Crystal	System	Functional	Remark	Result
clean Pt(111) surface after uptake of 11.2 O atoms/nm²	reaction 1/2 O2(g) → O(surface), surface unit cell of 0.80 nm²	RPBE//r²SCAN+rVV10	r2SCAN+rVV10 missed its lab check; a rebuilt layer, which a real surface needn't reach; r2SCAN+rVV10's magnetism here may be an artefact	avg. reaction energy, zero to current coverage -0.48 eV; ΔE_r averaged over the coverage interval starting at 7.5 nm⁻² and ending at this coverage -0.21 eV
m-ZrO2(-111), clean before modification, with 6.8 O nm⁻² converted to 2 Cl each	reaction O(surface) + 2 HCl(g) → 2 Cl(surface) + H2O(g), surface unit cell of 1.33 nm²	r²SCAN+rVV10	not checked against measurements; a rebuilt layer, which a real surface needn't reach	avg. reaction energy, zero to current coverage -0.88 eV; ΔE_r averaged over the coverage interval starting at 5.3 nm⁻² and ending at this coverage 0.12 eV
clean Al(111) surface after uptake of 29.0 O atoms/nm²	reaction O(g) → O(surface), surface unit cell of 0.83 nm²	rev-vdW-DF2//r²SCAN+rVV10	r2SCAN+rVV10 missed its lab check; a rebuilt layer, which a real surface needn't reach	avg. reaction energy, zero to current coverage -8.14 eV
initially clean RuAl(110) after adsorption of 8.0 Cl atoms per nm²	reaction Cl(g) → Cl(surface), surface unit cell of 1.00 nm²	r²SCAN+rVV10	this method missed its lab check; r2SCAN+rVV10's magnetism here may be an artefact	avg. reaction energy, zero to current coverage -3.80 eV
initially clean InP(110) after adsorption of 2.7 H atoms per nm²	reaction 1/2 H2(g) → H(surface), surface unit cell of 1.47 nm²	rev-vdW-DF2//r²SCAN+rVV10	r2SCAN+rVV10 missed its lab check on metals	avg. reaction energy, zero to current coverage -0.11 eV; ΔE_r averaged over the coverage interval starting at 1.4 nm⁻² and ending at this coverage 0.00 eV
initially bare Ru(0001), after adsorbing 15.9 H per nm²	reaction H(g) → H(surface), 0.76 nm² cell	rev-vdW-DF2//r²SCAN+rVV10	r2SCAN+rVV10 missed its lab check	avg. reaction energy, zero to current coverage -2.98 eV
fluorinated rutile SnO2(110) surface with 4.7 terminal and 4.7 bridging F atoms per nm², in which 3.1 O atoms per nm² are then each replaced by 2 F	reaction O(surface) + F2(g) → 2 F(surface) + 1/2 O2(g), surface unit cell of 1.29 nm²	r²SCAN+rVV10	not checked against measurements; a rebuilt layer, which a real surface needn't reach; sensitive to the slab's thickness	avg. reaction energy, zero to current coverage -3.53 eV
originally adsorbate-free Si(100) with buckled dimer rows in p(2×2) order, with 5.1 F nm⁻² added by adsorption	reaction F(g) → F(surface), surface unit cell of 1.18 nm²	r²SCAN+rVV10	this method missed its lab check on metals	avg. reaction energy, zero to current coverage -5.73 eV
hydroxylated m-HfO2(-111) [2.3 terminal + 2.3 bridging OH nm⁻², 4.6 OH nm⁻² → Br]	reaction OH(surface) + 1/2 Br2(g) → Br(surface) + 1/2 O2(g) + 1/2 H2(g), surface unit cell of 1.31 nm²	rev-vdW-DF2//r²SCAN+rVV10	not checked against measurements	avg. reaction energy, zero to current coverage 1.74 eV
AlN(10-10), with one NH2 on each top Al and one H on each top N, after adsorbing 1.1 HF per nm²	reaction HF(g) → HF(surface, split or whole), surface unit cell of 0.93 nm²	r²SCAN+rVV10	not checked against measurements	avg. reaction energy, zero to current coverage -1.86 eV
clean Ni(100) surface after uptake of 1.0 N atoms/nm²	reaction 1/2 N2(g) → N(surface), surface unit cell of 0.96 nm²	r²SCAN+rVV10	this method missed its lab check; its electronic state is in doubt	avg. reaction energy, zero to current coverage -1.19 eV
originally adsorbate-free Ge(100) with buckled dimer rows in p(2×2) order, with 1.6 Cl nm⁻² added by adsorption	reaction HCl(g) → Cl(surface) + 1/2 H2(g), surface unit cell of 1.28 nm²	RPBE//r²SCAN+rVV10	r2SCAN+rVV10 missed its lab check on metals	avg. reaction energy, zero to current coverage -0.92 eV